Relaxed structures from a DFT study of these cases:
- N on Si's site with added H near the interface of Si3N4 on Si(001)
- N on Si's site near the interface of Si3N4 on Si(001)

They can include metastable forms and reference structures, such as a clean host or a free molecule. Learned potentials proposed many of the starting structures, and made any amorphous part.

A periodic cell (H18N73Si162, charge +1), relaxed in HSE06:
253
Lattice="11.5491 0 0 0 11.5491 0 0.5542 0.4135 28.1478" pbc="T T T"
H 7.204 2.589 0.031
Si 6.558 8.959 0.03
N 6.875 3.559 0.085
N 11.423 5.023 0.121
N 6.552 10.647 0.13
H 0.095 6.002 0.25
N 4.054 3.975 0.484
N 4.159 0.235 0.579
Si 9.709 0.47 0.797
Si 9.927 4.573 0.981
Si 9.715 8.492 0.963
Si 2.499 3.485 1.15
Si 2.551 11.539 1.239
Si 5.644 3.837 1.255
Si 2.825 7.75 1.355
Si 5.644 11.426 1.417
Si 5.216 7.862 1.566
Si 9.956 2.389 2.212
Si 2.135 5.691 2.361
Si 9.77 6.417 2.375
Si 9.632 10.227 2.485
Si 5.983 1.929 2.601
Si 5.883 5.865 2.575
Si 2.168 9.665 2.591
Si 2.272 1.828 2.707
Si 5.719 9.698 2.952
Si 8.038 2.181 3.741
Si 0.186 6.093 3.695
Si 0.199 2.192 3.767
Si 7.899 6.117 3.822
Si 0.1 9.921 3.772
Si 3.942 5.843 3.943
Si 7.835 9.878 3.969
Si 4.134 1.95 4.081
Si 3.837 9.773 4.236
Si 0.178 4.15 5.095
Si 7.924 4.114 5.115
Si 0.17 7.959 5.139
Si 0.161 0.282 5.173
Si 7.899 0.284 5.255
Si 4.048 3.963 5.303
Si 7.902 7.964 5.324
Si 3.903 7.785 5.41
Si 3.993 0.137 5.531
Si 2.06 4.082 6.543
Si 9.824 4.109 6.499
Si 9.84 0.225 6.614
Si 6.019 4.051 6.563
Si 5.933 7.875 6.621
Si 6.011 0.197 6.704
Si 1.977 0.254 6.694
Si 1.925 7.967 6.715
Si 9.902 7.976 6.653
Si 9.806 2.209 7.898
Si 2.072 5.974 7.946
Si 9.791 5.99 7.928
Si 2.034 2.214 7.967
Si 5.973 2.165 7.982
Si 5.966 5.95 7.957
Si 5.969 9.77 7.999
Si 1.73 9.927 8.115
Si 10.115 9.918 8.096
N 11.695 10.165 9.052
Si 11.68 2.126 9.312
Si 3.997 2.159 9.284
Si 7.911 2.158 9.308
Si 11.71 5.866 9.277
Si 4.01 5.958 9.287
Si 7.881 5.951 9.315
Si 3.897 9.796 9.302
Si 7.987 9.763 9.341
Si 11.695 11.503 10.311
Si 4.014 0.185 10.585
Si 7.877 0.188 10.596
Si 3.999 4.064 10.674
Si 7.875 4.062 10.71
Si 7.867 7.825 10.722
Si 4.008 7.851 10.681
Si 11.715 4.014 10.781
Si 11.731 7.39 11.008
Si 2.029 11.646 11.819
Si 9.851 11.572 11.834
Si 5.941 0.214 11.913
Si 5.912 4.073 12.039
Si 2.12 4.03 12.099
Si 9.785 4.027 12.094
Si 5.913 7.831 12.09
Si 9.735 7.733 12.157
Si 2.179 7.772 12.179
Si 9.849 1.966 13.189
Si 2.105 2.003 13.277
Si 5.884 2.107 13.301
Si 9.808 9.742 13.341
Si 2.049 9.834 13.314
Si 5.973 9.864 13.268
Si 5.879 5.901 13.548
Si 2.144 5.846 13.641
Si 9.802 5.839 13.631
Si 7.882 1.965 14.476
Si 11.726 1.986 14.57
Si 4.036 10.002 14.553
Si 4 2.136 14.742
Si 7.863 9.718 14.663
Si 11.703 9.751 14.714
Si 7.794 5.815 14.931
Si 11.763 5.892 15.012
Si 4.042 5.891 15.128
Si 7.856 11.698 15.911
Si 7.884 3.685 16.045
Si 4.109 8.201 15.96
Si 11.642 11.703 16.014
Si 4.01 0.253 16.117
Si 11.723 3.746 16.088
Si 7.778 7.849 16.139
Si 11.837 7.959 16.252
Si 3.99 3.752 16.544
H 9.621 9.788 17.106
Si 9.687 0.654 17.277
Si 9.803 3.121 17.279
Si 9.742 8.3 17.31
Si 5.902 8.511 17.448
Si 2.356 8.668 17.396
Si 6.033 11.68 17.378
Si 1.99 11.769 17.396
Si 6.183 3.171 17.631
Si 1.812 3.282 17.731
N 6.083 10.11 18.155
N 2.107 10.231 18.249
N 6.286 1.523 18.449
N 1.63 1.621 18.471
N 2.767 7.418 18.536
N 5.643 7.355 18.713
H 6.371 6.652 18.785
N 9.812 3.972 18.857
N 6.656 4.303 18.916
N 1.343 4.503 18.929
H 11.589 7.179 18.882
H 6.802 10.072 18.885
N 4.021 5.08 19.415
Si 4.174 6.815 19.399
N 11.141 9.873 19.43
Si 9.941 11.138 19.398
Si 1.358 7.32 19.535
Si 9.829 8.705 19.62
Si 8.233 4.049 19.66
Si 11.337 4.228 19.751
Si 1.253 10.136 19.79
Si 0.794 1.353 20.045
N 8.764 10.067 20.12
N 10.684 0.858 20.207
Si 6.423 1.68 20.216
Si 5.375 4.284 20.169
Si 2.478 4.878 20.255
H 10.066 1.631 20.423
N 1.642 8.716 20.541
N 7.83 2.615 20.608
N 5.109 2.692 20.688
N 0.516 2.911 20.653
N 1.75 6.317 20.808
N 1.607 11.524 20.799
H 4.011 10.241 20.887
N 9.305 7.756 20.987
N 8.403 5.04 21.068
H 6.132 8.651 21.071
N 4.159 7.157 21.17
N 10.955 5.051 21.255
N 6.003 0.564 21.509
Si 2.583 7.708 21.527
N 5.79 5.092 21.638
H 6.536 5.771 21.58
Si 8.363 9.215 21.603
Si 9.604 6.143 21.679
N 6.638 9.23 21.737
N 3.105 4.365 21.802
N 4.003 10.401 21.894
Si 11.258 3.478 22.039
Si 8.313 3.585 21.986
Si 4.893 1.793 22.156
Si 4.297 5.689 22.199
Si 2.664 11.474 22.23
Si 5.714 10.578 22.299
N 3.179 1.575 22.358
N 9.793 2.764 22.37
H 11.605 8.748 22.49
Si 2.514 3.107 22.833
H 11.028 11.577 22.812
N 11.315 7.955 23.047
N 2.418 8.079 23.111
N 0.831 3.051 23.215
N 8.983 9.543 23.228
N 9.29 6.417 23.412
N 8.012 3.811 23.695
N 5.447 2.032 23.815
Si 9.826 8.084 23.825
N 2.097 10.847 23.8
N 10.896 11.537 23.82
N 8.232 0.948 23.867
Si 9.12 2.415 23.9
N 4.234 5.938 23.904
Si 1.115 7.428 23.937
N 6.065 10.823 24.007
N 1.377 5.788 24.102
Si 9.236 11.084 24.185
H 4.433 7.934 24.252
Si 2.668 9.257 24.308
Si 6.596 0.883 24.447
N 3.09 3.524 24.373
H 0.62 5.275 24.542
Si 8.398 5.325 24.477
Si 2.845 5.199 24.746
N 4.299 8.838 24.694
Si 11.999 2.759 24.842
Si 0.807 11.554 24.774
N 7.051 6.297 24.891
Si 5.5 5.641 25.017
N 10.291 2.533 25.066
Si 4.475 2.793 25.07
N 1.404 8.447 25.318
Si 5.561 9.777 25.291
N 1.303 1.497 25.538
N 10.101 8.408 25.55
N 5.24 4.141 25.793
N 11.954 4.094 25.913
N 8.811 10.842 25.86
N 9.111 4.888 26.018
N 11.901 10.728 26.147
N 6.58 1.009 26.19
N 3.934 1.73 26.318
Si 10.311 3.733 26.255
N 6.985 8.844 26.288
Si 11.664 9.053 26.253
Si 6.774 7.077 26.442
Si 8.823 9.231 26.354
N 2.825 5.338 26.488
N 4.762 10.578 26.536
N 5.197 6.522 26.56
Si 2.318 1.727 26.944
Si 5.046 0.634 27.005
H 4.031 10.045 26.985
Si 8.002 11.944 27.035
Si 4.452 5.067 27.072
Si 1.429 4.58 27.167
H 10.257 3.26 27.64
Si 8.586 5.099 27.686
N 7.786 6.595 27.7
Si 11.999 11.089 27.823
N 9.029 1.335 27.908
N 2.082 3.194 27.948
N 11.599 9.268 28.023
N 2.035 11.9 28.005
H 8.382 7.329 28.07
H 2.994 8.347 28.076
N 8.841 9.009 28.063

A periodic cell (H18N73Si162, charge +1), relaxed in HSE06:
253
Lattice="11.5491 0 0 0 11.5491 0 0.5542 0.4135 28.1478" pbc="T T T"
H 7.213 2.564 0.049
Si 6.558 8.942 0.034
N 6.876 3.532 0.105
N 11.421 5.002 0.133
N 6.55 10.63 0.134
H 0.087 5.982 0.261
N 4.054 3.947 0.493
N 4.157 0.221 0.582
Si 9.707 0.452 0.803
Si 9.924 4.548 0.991
Si 9.716 8.474 0.964
Si 2.497 3.461 1.159
Si 2.549 11.519 1.239
Si 5.642 3.806 1.271
Si 2.827 7.722 1.361
Si 5.64 11.405 1.421
Si 5.22 7.837 1.574
Si 9.953 2.357 2.23
Si 2.133 5.664 2.367
Si 9.77 6.393 2.381
Si 9.634 10.204 2.491
Si 5.977 1.891 2.634
Si 5.882 5.834 2.581
Si 2.167 9.641 2.59
Si 2.266 1.799 2.716
Si 5.717 9.68 2.956
Si 0.184 6.056 3.705
Si 0.196 2.148 3.789
Si 8.044 2.136 3.77
Si 7.9 6.074 3.825
Si 0.1 9.884 3.775
Si 3.94 5.8 3.947
Si 7.835 9.848 3.971
Si 4.111 1.902 4.114
Si 3.833 9.742 4.237
Si 0.177 4.11 5.107
Si 7.927 4.076 5.131
Si 0.171 7.928 5.145
Si 0.163 0.226 5.198
Si 7.916 0.228 5.294
Si 4.04 3.925 5.32
Si 7.889 7.929 5.311
Si 3.915 7.75 5.394
Si 3.962 11.627 5.573
Si 9.828 4.057 6.514
Si 2.051 4.033 6.56
Si 6.017 4.031 6.571
Si 5.932 7.848 6.62
Si 9.883 7.897 6.634
Si 6.004 0.178 6.71
Si 9.875 0.152 6.678
Si 1.945 7.894 6.699
Si 1.935 0.175 6.769
Si 9.81 2.158 7.918
Si 9.807 5.942 7.932
Si 5.972 2.148 7.987
Si 2.031 2.165 7.988
Si 2.05 5.929 7.954
Si 5.964 5.933 7.964
Si 5.971 9.754 7.985
Si 10.059 9.773 8.147
Si 1.788 9.782 8.177
Si 11.68 2.084 9.33
Si 4.001 2.155 9.293
Si 7.908 2.15 9.315
Si 4.002 5.961 9.283
Si 7.885 5.952 9.311
Si 11.706 5.998 9.306
Si 3.946 9.776 9.326
N 11.711 9.77 9.337
Si 7.945 9.739 9.367
Si 11.701 11.455 10.439
Si 11.719 8.079 10.533
Si 4.018 0.185 10.591
Si 7.877 0.185 10.601
Si 3.993 4.072 10.672
Si 7.877 4.067 10.708
Si 11.709 4.071 10.73
Si 7.86 7.82 10.739
Si 4.016 7.85 10.694
Si 5.943 0.218 11.922
Si 9.823 11.6 11.889
Si 2.06 11.683 11.87
Si 5.911 4.085 12.032
Si 2.079 7.905 12.034
Si 9.827 7.857 12.02
Si 2.097 4.079 12.072
Si 9.8 4.07 12.07
Si 5.912 7.832 12.102
Si 9.852 2.026 13.194
Si 2.102 2.071 13.28
Si 5.885 2.124 13.298
Si 2.07 9.862 13.328
Si 5.974 9.87 13.277
Si 9.787 9.76 13.355
Si 5.879 5.913 13.544
Si 9.84 5.948 13.526
Si 2.095 5.959 13.532
Si 7.883 1.997 14.476
Si 11.727 2.013 14.575
Si 4.044 10.023 14.566
Si 4 2.165 14.737
Si 7.856 9.736 14.679
Si 11.703 9.778 14.706
Si 7.832 5.862 14.874
Si 11.759 5.934 14.964
Si 4.001 5.939 15.063
Si 7.858 11.727 15.908
Si 7.897 3.733 16.028
Si 4.108 8.216 15.958
Si 11.641 11.724 16.011
Si 4.008 0.281 16.114
Si 11.722 3.79 16.071
Si 7.777 7.862 16.139
Si 11.836 7.981 16.238
Si 3.978 3.793 16.52
H 9.617 9.805 17.111
Si 9.689 0.679 17.275
Si 9.807 3.151 17.269
Si 9.743 8.316 17.305
Si 5.9 8.527 17.446
Si 2.355 8.682 17.39
Si 6.032 11.709 17.369
Si 1.99 11.788 17.391
Si 6.184 3.212 17.616
Si 1.808 3.308 17.72
N 6.085 10.134 18.14
N 2.108 10.248 18.244
N 6.283 1.556 18.437
N 1.629 1.643 18.463
N 2.766 7.433 18.535
N 5.64 7.381 18.721
H 6.379 6.693 18.814
N 9.813 3.992 18.854
N 6.656 4.326 18.917
N 1.341 4.519 18.928
H 11.587 7.196 18.88
H 6.803 10.096 18.871
N 4.02 5.095 19.418
Si 4.172 6.83 19.401
N 11.143 9.884 19.426
Si 9.943 11.149 19.393
Si 1.357 7.334 19.532
Si 9.833 8.715 19.617
Si 8.233 4.064 19.657
Si 11.336 4.242 19.751
Si 1.254 10.149 19.785
Si 0.797 1.367 20.038
N 8.768 10.076 20.12
N 10.687 0.87 20.202
Si 6.421 1.696 20.207
Si 5.375 4.3 20.17
Si 2.476 4.891 20.255
H 10.068 1.644 20.41
N 1.642 8.73 20.54
N 7.83 2.626 20.602
N 5.11 2.706 20.69
N 0.517 2.924 20.651
N 1.746 6.329 20.806
N 1.609 11.537 20.794
H 4.009 10.244 20.887
N 9.308 7.763 20.987
N 8.403 5.049 21.071
H 6.14 8.67 21.052
N 4.156 7.165 21.175
N 10.954 5.059 21.26
N 6.003 0.573 21.501
Si 2.58 7.718 21.525
N 5.788 5.103 21.643
H 6.532 5.784 21.587
Si 8.365 9.222 21.601
Si 9.603 6.149 21.682
N 6.64 9.238 21.731
N 3.1 4.376 21.804
N 4.003 10.408 21.893
Si 11.257 3.482 22.038
Si 8.314 3.59 21.983
Si 4.895 1.799 22.153
Si 4.293 5.697 22.203
Si 2.664 11.481 22.227
Si 5.715 10.585 22.292
N 3.18 1.582 22.357
N 9.792 2.766 22.368
H 11.602 8.737 22.483
Si 2.513 3.112 22.831
H 11.025 11.572 22.814
N 11.313 7.95 23.05
N 2.414 8.078 23.112
N 0.83 3.052 23.215
N 8.981 9.542 23.23
N 9.285 6.416 23.417
N 8.011 3.809 23.695
N 5.447 2.029 23.817
Si 9.823 8.082 23.826
N 2.096 10.849 23.798
N 10.893 11.533 23.822
N 8.231 0.945 23.87
Si 9.119 2.413 23.896
N 4.232 5.937 23.913
Si 1.114 7.426 23.939
N 6.065 10.822 24.005
N 1.376 5.788 24.114
H 4.429 7.93 24.25
Si 9.234 11.08 24.187
Si 2.667 9.258 24.306
Si 6.595 0.88 24.449
N 3.088 3.522 24.375
Si 8.396 5.321 24.481
H 0.618 5.276 24.554
N 4.298 8.834 24.693
Si 11.999 2.756 24.841
Si 2.844 5.195 24.755
Si 0.804 11.549 24.775
N 7.047 6.289 24.9
Si 5.497 5.633 25.025
N 10.291 2.53 25.063
Si 4.471 2.786 25.071
N 1.405 8.447 25.318
Si 5.56 9.772 25.288
N 1.299 1.492 25.54
N 10.1 8.402 25.551
N 5.239 4.131 25.798
N 11.953 4.087 25.919
N 8.807 10.833 25.863
N 9.105 4.876 26.025
N 11.895 10.723 26.149
N 6.579 1 26.194
N 3.932 1.722 26.32
Si 10.309 3.723 26.257
N 6.985 8.832 26.295
Si 11.662 9.047 26.253
Si 8.822 9.222 26.357
N 2.826 5.323 26.5
Si 6.772 7.064 26.452
N 4.762 10.57 26.535
N 5.196 6.508 26.574
Si 2.315 1.715 26.946
Si 5.044 0.625 27.006
H 4.03 10.036 26.98
Si 7.999 11.931 27.039
Si 4.453 5.05 27.082
Si 1.428 4.565 27.175
H 10.255 3.242 27.64
Si 8.581 5.078 27.696
N 7.782 6.576 27.712
Si 11.997 11.077 27.826
N 9.026 1.318 27.917
N 2.079 3.177 27.956
N 11.598 9.256 28.023
N 2.034 11.885 28.006
H 8.385 7.308 28.076
H 2.997 8.318 28.081
N 8.841 8.993 28.066

A periodic cell (H18N73Si162, net moment 1 μB), relaxed in HSE06:
253
Lattice="11.5491 0 0 0 11.5491 0 0.5542 0.4135 28.1478" pbc="T T T"
H 7.199 2.593 0.028
Si 6.558 8.959 0.036
N 6.871 3.563 0.08
N 11.418 5.025 0.115
N 6.549 10.647 0.128
H 0.106 5.997 0.268
N 4.053 3.977 0.483
N 4.158 0.234 0.579
Si 9.707 0.47 0.803
Si 9.926 4.574 0.985
Si 9.714 8.49 0.968
Si 2.498 3.489 1.154
Si 2.55 11.541 1.243
Si 5.644 3.842 1.256
Si 2.825 7.753 1.36
Si 5.644 11.428 1.42
Si 5.216 7.861 1.57
Si 9.955 2.39 2.217
Si 2.136 5.695 2.369
Si 9.771 6.416 2.38
Si 9.633 10.226 2.488
Si 5.983 1.936 2.599
Si 5.885 5.865 2.582
Si 2.17 9.669 2.596
Si 2.273 1.832 2.709
Si 5.721 9.699 2.954
Si 8.034 2.189 3.743
Si 0.186 6.094 3.705
Si 0.199 2.196 3.771
Si 7.9 6.119 3.83
Si 0.101 9.923 3.777
Si 3.943 5.846 3.952
Si 7.835 9.879 3.974
Si 4.137 1.959 4.082
Si 3.84 9.774 4.24
Si 0.179 4.15 5.106
Si 7.928 4.117 5.127
Si 0.17 7.962 5.148
Si 0.162 0.286 5.176
Si 7.894 0.291 5.25
Si 4.046 3.967 5.315
Si 7.905 7.966 5.333
Si 3.901 7.789 5.419
Si 4 0.144 5.525
Si 9.827 4.117 6.515
Si 9.83 0.234 6.605
Si 2.059 4.09 6.559
Si 6.02 4.056 6.572
Si 5.934 7.876 6.629
Si 6.011 0.198 6.708
Si 1.989 0.263 6.686
Si 1.926 7.966 6.726
Si 9.904 7.974 6.664
Si 9.811 2.207 7.903
Si 2.029 2.212 7.973
Si 5.974 2.166 7.987
Si 2.044 5.977 7.97
Si 5.968 5.954 7.972
Si 9.824 5.992 7.952
Si 5.968 9.771 8.008
Si 1.729 9.94 8.102
Si 10.113 9.934 8.08
N 11.692 10.233 8.98
Si 11.678 2.112 9.328
Si 3.996 2.161 9.288
Si 7.913 2.159 9.312
Si 11.714 5.873 9.345
Si 4.003 5.967 9.291
Si 7.893 5.96 9.319
Si 3.892 9.791 9.308
Si 7.993 9.759 9.344
Si 11.694 11.5 10.292
Si 4.011 0.184 10.587
Si 7.881 0.186 10.598
Si 3.994 4.069 10.678
Si 7.883 4.066 10.714
Si 7.89 7.827 10.743
Si 3.997 7.852 10.702
Si 11.714 4.002 10.75
Si 11.74 7.594 10.902
Si 2.023 11.636 11.817
Si 9.858 11.56 11.835
Si 5.942 0.208 11.914
Si 5.914 4.073 12.037
Si 2.108 4.033 12.093
Si 9.798 4.029 12.091
Si 9.779 7.715 12.149
Si 5.918 7.827 12.087
Si 2.146 7.757 12.17
Si 9.851 1.964 13.181
Si 2.103 2.004 13.267
Si 5.886 2.105 13.299
Si 9.8 9.721 13.331
Si 2.061 9.817 13.304
Si 5.974 9.858 13.273
Si 2.152 5.859 13.63
Si 5.882 5.898 13.552
Si 9.791 5.852 13.622
Si 7.886 1.958 14.473
Si 11.727 1.982 14.567
Si 4.035 9.998 14.555
Si 3.998 2.131 14.737
Si 7.867 9.713 14.664
Si 11.705 9.749 14.7
Si 7.801 5.799 14.931
Si 11.763 5.888 14.995
Si 4.036 5.877 15.124
Si 7.854 11.692 15.912
Si 7.877 3.676 16.049
Si 4.11 8.19 15.957
Si 11.644 11.695 16.006
Si 4.012 0.249 16.117
Si 11.722 3.748 16.082
Si 7.776 7.838 16.137
Si 11.837 7.954 16.24
Si 3.993 3.748 16.541
H 9.617 9.783 17.116
Si 9.69 0.65 17.27
Si 9.803 3.116 17.274
Si 9.742 8.293 17.302
Si 5.902 8.505 17.444
Si 2.354 8.662 17.388
Si 6.032 11.675 17.378
Si 1.989 11.765 17.392
Si 6.179 3.163 17.629
Si 1.811 3.279 17.724
N 6.081 10.104 18.157
N 2.109 10.227 18.25
N 6.285 1.515 18.457
N 1.628 1.617 18.472
N 2.767 7.418 18.54
N 5.646 7.354 18.72
H 6.365 6.639 18.774
N 9.812 3.966 18.859
N 6.655 4.298 18.918
N 1.343 4.499 18.931
H 11.587 7.178 18.885
H 6.81 10.064 18.877
N 4.021 5.081 19.42
Si 4.174 6.815 19.398
N 11.141 9.869 19.433
Si 9.941 11.135 19.39
Si 1.358 7.32 19.533
Si 9.83 8.7 19.612
Si 8.233 4.045 19.657
Si 11.336 4.223 19.748
Si 1.253 10.133 19.786
Si 0.792 1.349 20.04
N 8.764 10.062 20.116
N 10.682 0.851 20.21
Si 6.421 1.677 20.215
Si 5.376 4.283 20.168
Si 2.477 4.878 20.253
H 10.064 1.629 20.409
N 1.64 8.715 20.544
N 7.829 2.612 20.611
N 5.109 2.691 20.692
N 0.513 2.906 20.653
N 1.748 6.315 20.809
N 1.606 11.521 20.799
H 4.009 10.232 20.89
N 9.307 7.754 20.988
H 6.142 8.67 21.047
N 8.402 5.038 21.067
N 4.157 7.155 21.173
N 10.954 5.048 21.256
N 6.002 0.563 21.512
Si 2.581 7.705 21.527
N 5.79 5.09 21.639
H 6.532 5.772 21.578
Si 8.366 9.215 21.598
Si 9.602 6.14 21.677
N 6.639 9.229 21.736
N 3.102 4.364 21.803
N 4.003 10.399 21.895
Si 11.256 3.475 22.037
Si 8.312 3.584 21.984
Si 4.893 1.792 22.156
Si 4.295 5.687 22.196
Si 2.662 11.472 22.227
Si 5.714 10.576 22.298
N 3.178 1.573 22.36
N 9.791 2.764 22.372
H 11.604 8.737 22.477
Si 2.513 3.105 22.832
H 11.027 11.577 22.812
N 11.315 7.954 23.05
N 2.417 8.077 23.112
N 0.83 3.05 23.215
N 8.983 9.543 23.227
N 9.289 6.416 23.412
N 8.01 3.81 23.696
N 5.446 2.031 23.817
Si 9.825 8.084 23.824
N 2.096 10.846 23.8
N 10.895 11.537 23.82
N 8.231 0.947 23.868
Si 9.118 2.415 23.9
N 4.233 5.937 23.903
Si 1.114 7.428 23.939
N 6.065 10.822 24.007
N 1.375 5.788 24.104
H 4.433 7.935 24.249
Si 9.235 11.083 24.184
Si 2.667 9.257 24.308
Si 6.595 0.881 24.447
N 3.088 3.523 24.373
H 0.619 5.274 24.543
Si 8.398 5.324 24.476
Si 2.844 5.197 24.745
N 4.299 8.836 24.694
Si 11.998 2.758 24.842
Si 0.807 11.553 24.775
N 7.049 6.295 24.89
Si 5.499 5.64 25.016
N 10.291 2.532 25.066
Si 4.473 2.792 25.071
N 1.404 8.447 25.319
Si 5.561 9.775 25.292
N 1.302 1.497 25.538
N 10.1 8.408 25.549
N 5.238 4.141 25.793
N 11.953 4.093 25.913
N 8.809 10.84 25.859
N 9.112 4.888 26.016
N 11.9 10.728 26.148
N 6.579 1.008 26.19
N 3.933 1.729 26.318
Si 10.31 3.732 26.256
N 6.984 8.844 26.287
Si 11.663 9.053 26.255
Si 6.773 7.077 26.441
Si 8.822 9.23 26.355
N 2.824 5.339 26.487
N 4.759 10.578 26.533
N 5.197 6.522 26.558
Si 2.317 1.727 26.947
Si 5.045 0.633 27.007
H 4.036 10.043 26.99
Si 8.002 11.942 27.037
Si 4.45 5.068 27.073
Si 1.428 4.58 27.168
H 10.254 3.257 27.639
Si 8.588 5.1 27.687
N 7.788 6.596 27.695
Si 11.997 11.09 27.826
N 9.031 1.333 27.906
N 2.083 3.195 27.947
N 11.597 9.268 28.023
N 2.035 11.9 28.006
H 8.38 7.331 28.07
H 2.997 8.349 28.079
N 8.84 9.009 28.063
